{"compound": "SnPtSe2S2", "system": "2D sheet, +1.5% biaxial strain in its plane", "method": "HSE06@PBE", "electron affinity [eV]": 4.49}
{"compound": "HfZrSnSe6", "system": "2D sheet", "method": "PBEsol", "electron affinity [eV]": 5.34}